DFT results

hybrid DFT (HSE06) gives RbTiO₃ in C2/m, no. 12 a computed band gap of 4.81 eV.

r2SCAN+rVV10 gives NaCaHO in Cm a volume of 13.6 Å³ per atom.